compound  symmetry  case  functional  remark  result
the reaction Al(CH3CH(CH2)CH3)2Cl* → Al(CH3CH(CH2)CH3)2* + Cl* on Al-terminated D023-ZrAl3(110)  -  -  rev-vdW-DF2  this method puts whole depositions too far uphill  reaction energy with each species adsorbed separately -0.13 eV
beta-silicon nitride  P6$_{3}$/m  B–Si complex (BSi–SiN), N site surrounded by 3 Si atoms averaging 1.74 Å away, m$_{tot}$(q = -1) = 1 μB, m$_{tot}$(q = -2) = 0 μB, q = -1 not in its ground-state configuration  DD-r2SCAN  one charge is never the lowest (negative U); the same atoms are lower as another defect; such barriers missed their lab check, and real ones can be far lower  electron capture barrier E$_{b}$ (classical, CCD, initial charge state q = -1) 1.19 eV; nonradiative electron capture barrier in the Marcus approximation, charge state -1 before capture 0.82 eV
thermal ALD of Mo on Mo(110) from Mo(CH2CHCHCH2)3, then H2O2  -  doses: 10 Pa for 2 s then 100 Pa for 10 s, with 5 s purges  a mean-field microkinetic model on rev-vdW-DF2 (worse than guessing on published processes)  this model missed its lab check; the precursor already loosens a ligand as it lands; the model has no sink for the precursor's carbon, so any that stays limits growth; saturation is unsure, as dense layers rebuild the surface; self-limited growth, with solid MoO2 favoured  net growth per cycle (GPC) of Mo at 400 °C 1.4 atoms/nm²
a-GaZnO (Ga:Zn = 5:1)  -  Zn atom (bonded to 5 O; 3.63 Å from the defect) at an O vacancy holding one H (charge +1; as H on metal; the missing O was bonded to 3 Ga; nearest metals Ga at 1.8 Å, Ga at 2.1 Å, Ga at 2.9 Å, Ga at 3.1 Å and Ga at 3.7 Å)  HSE06 on r2SCAN geometries  such values missed their lab check; a learned potential made the glass; includes a lasting rearrangement of the glass  ⁶⁷Zn quadrupolar coupling constant C_Q 19.6 MHz
c-silicon  -  Bi–vacancy pair (E center) (BiSi–VSi), charge q = +1, electron spin 1, symmetry ≈ Cs  HSE06  the ground state is unsure  spin population summed over all Bi atoms 0.04 electrons; spin population summed over all Si atoms 1.96 electrons
fluorinated monoclinic HfO$_{2}$($\bar{1}$11) surface (18.3 F/nm²)  -  N atom (bonded to 2 C and Zr, and to Hf of the surface; one of 2 alike) of intact adsorbed Zr(NMe2)4, 0.76 nm⁻² coverage  PBEsol ΔSCF on r2SCAN+rVV10 geometries  not checked against measurements; the surface is metastable, as it has a lower form; a bond of the surface opens  N 1s CLS (reference: N coordinated to 2 C and 1 Zr in a free Zr(NMe2)4 molecule) 1.94 eV
hydroxylated (010) surface of β-Ga$_{2}$O$_{3}$ with OH densities of 5.8 nm⁻² (terminal) and 5.8 nm⁻² (bridging)  -  surface O atom (bonded to H and Ga, and to Ga of the adsorbate; donating an H bond to O; 0.5 Å below the adsorbate-free surface's top heavy atom; one of 2 alike) beside the adsorbed product of the step O-H* + O-GaEt2* → (O)2GaEt* + C2H6 (earlier: GaEt3 binds at O-H and loses Et as C2H6), 0.73 nm⁻² coverage  HSE06 ΔSCF on r2SCAN+rVV10 geometries  its lab check passed, but had no case like this; the product may have lower forms  E$_{B}$(O 1s) (adsorbate-free surface E$_{vac}$ = 0, calibrated to one experimental line) 536.37 eV; XPS chemical shift of O 1s from the substrate component 0.62 eV
a single W adatom on Cu(100) under 3% of biaxial compression  -  -  r2SCAN+rVV10  the adatom is metastable, as it's lower once it enters or rearranges the surface; functionals disagree on its spin  distance to the closest Cu atom at the energetically most favorable site 2.50 Å; height above the topmost atom of the clean surface at the most stable adsorption site 1.82 Å; Bader charge at the most stable site 0.27 e; adatom local spin magnetic moment, magnitude, by Hirshfeld analysis at the energetically most favourable site 3.33 Bohr magnetons
IrCl(CO)$_{3}$ + Si$_{2}$Cl$_{6}$ → Ir(SiCl$_{3}$)(CO)$_{3}$ + SiCl$_{4}$ (silylation, gas phase)  -  -  PW6B95-D3(BJ)//ωB97X-D3(BJ)  not checked against measurements  ΔH$_{TS}$ (298 K, singlet, step 1 of 2, vs. separated reactants) 93.0 kJ/mol
gallium arsenide  F$\bar{4}$3m  Sn substituting for Ga at the As-core vacancy-type Frank partial dislocation, 1/3⟨111⟩ partial dislocation, line along ⟨110⟩, fault in the (111) plane, core configuration of lowest energy found, periodic images of the defect 16.0 Å apart along the line  HSE06 on r2SCAN geometries  the same calculation in r2SCAN missed its lab check in Si; includes the potential of a charged line, which depends on the cell  binding energy to the dislocation in charge state +1 (positive = attractive) 0.38 eV
alpha-cristobalite SiO$_{2}$ (101) surface, single silanol coverage 4.9 /nm²  -  reaction O-H* + Cu(hfac)2 → O-Cu(hfac)* + Hhfac (first ligand exchange), in-plane supercell area 1.63 nm²  HSE06-D3(BJ)//r2SCAN+rVV10  not checked against measurements  adsorption energy before reaction (negative if bound) -1.18 eV; energy change on going from the separated reactants to the separated products 0.32 eV; reaction energy excluding product desorption (separated reactants to adsorbed products) -0.42 eV; energy needed to release the adsorbed product into the gas phase 0.74 eV
amorphous In-Ga-Zn oxide (In:Ga:Zn = 1:3:2)  -  O atom (bonded to 2 Ga at 1.81 to 1.82 Å), defect-free, quenched sample 8  r2SCAN with semicore states  such values missed their lab check; a learned potential made the glass  C_Q(¹⁷O) -4.75 MHz
zincblende zinc sulfide  -  Ge at the Zn position (GeZn), overall spin moment 0 μB when the defect charge is +2, 1 μB when it is +1  HSE06  -  (2+/+) thermodynamic transition level above the valence band edge 1.67 eV; (2+/+) thermodynamic transition level below the conduction band edge 1.71 eV
amorphous In-Zn oxide (In:Zn = 1:5)  -  O atom (bonded to 1 In and 3 Zn; 3.04 Å from the defect) at an O vacancy (charge +2; the missing O was bonded to 2 In and 2 Zn; nearest metals In at 2.4 Å, In at 2.5 Å, Zn at 2.6 Å, Zn at 2.6 Å and Zn at 3.4 Å)  HSE06 on r2SCAN geometries  such values missed their lab check; a learned potential made the glass  C_Q(¹⁷O) 1.77 MHz
La,H-codoped polar orthorhombic HfO$_{2}$ (Pca2₁) with La on 6.25% of cation sites and H on 3.12% of anion sites  -  zero external stress, one special quasi-random Hf$_{30}$La$_{2}$O$_{62}$H$_{2}$ cell, domain-wall-free switching with interchange of the spacer and polar layers  r2SCAN  not checked against measurements  switching barrier E$_{b}$ 68.4 meV per formula unit; ΔE between final and initial polarization states, E$_{final}$ − E$_{initial}$, with dopants kept on their original sites 34.6 meV per formula unit; P$_{sp}$ (half the switching charge along c) 48.0 μC cm⁻²
clean anatase TiO$_{2}$(101) surface  -  Cl atom (bonded to H, and to Ti of the surface; donating an H bond to O) of intact adsorbed HCl, 0.86 nm⁻² coverage  HSE06 ΔSCF on r2SCAN+rVV10 geometries  its lab check passed, but had no case like this  E$_{B}$(Cl 2p3/2) (adsorbate-free surface E$_{vac}$ = 0, calibrated to one experimental line) 205.69 eV